First-principles data

1. zircon (ZrSiO4), La_Zr defect, most stable geometry for each charge state: HSEsol (remark: not checked against measurements) lowest principal value of the force dipole tensor at defect charge q = -1, Fermi level at the top of the valence band (positive when it dilates the crystal) 25.0 eV, elastic dipole P_mid (intermediate eigenvalue, positive for outward expansion of the crystal), charge -1, EF = VBM 25.0 eV, largest eigenvalue of the defect force-dipole tensor at charge -1, with the Fermi level at the valence band edge (positive when the defect expands the lattice) 26.1 eV
2. C11b molybdenum disilicide, Sb_Mo defect: GGA-PBEsol (remark: not checked against measurements) minimum principal component of the elastic dipole tensor (positive = expansive) 17.1 eV, intermediate eigenvalue of the elastic dipole tensor (positive for lattice expansion) 22.2 eV, largest principal value of the elastic dipole tensor (positive for lattice expansion) 22.2 eV
3. bixbyite indium oxide, Ge_In defect, most stable geometry for each charge state: HSE06 hybrid DFT (remark: not checked against measurements) lowest principal value of the force dipole tensor at defect charge q = +1, Fermi level at the top of the valence band (positive when it dilates the crystal) -12.6 eV, elastic dipole P_mid (intermediate eigenvalue, positive for outward expansion of the crystal), charge +1, EF = VBM -12.6 eV, largest eigenvalue of the defect force-dipole tensor at charge +1, with the Fermi level at the valence band edge (positive when the defect expands the lattice) -8.1 eV
4. m-hafnium oxide, Cr_Hf defect, most stable geometry for each charge state: HSE06 hybrid DFT (remark: the supercell may bias an open shell's anisotropy; not checked against measurements) algebraically smallest eigenvalue of Pij, the elastic dipole tensor, in the 0 charge state (positive if the crystal expands) -14.1 eV, middle principal value of the elastic dipole tensor Pij at q = 0 (positive = expands the crystal) -6.4 eV, maximum eigenvalue of the elastic dipole tensor Pij for q = 0 (positive = expansive) 0.1 eV